Calculated properties

[mBEEF] Ti5Sb3, thin film exposing the (101) face, approximately 7 Å thick: calculated band gap Eg = 0.00 eV
[LDA] orthorhombic Fe5Al3 [Cmmm]: calculated band gap Eg = 0.00 eV